First-principles data

PET-OMAD-S (machine-learned potential) gives Mg2Sc2Ti (No. 139) (remark: doubtful: it relaxed to a cell whose proportions differ from the given one's by over 8%; without LO-TO splitting) a highest zone-center phonon of 234 cm⁻¹.